Calculated properties

ordered Mg0.25Cd0.25Hg0.25Zn0.25O (Cm) by GGA-PBEsol -> VRH shear modulus G 22.69 GPa, VRH Young's modulus 63.74 GPa, highest Γ-point phonon frequency of the simulation cell 527.5 cm-1, excess enthalpy over a mechanical mixture of Cm MgCd2ZnO4 and Cm MgHg2ZnO4 -1.291 meV/atom, VRH Poisson's ratio 0.405, polycrystalline longitudinal sound velocity 4.525 km s⁻¹
In2TeS5 (P1) by revTPSS -> electron effective mass 1.10 m_0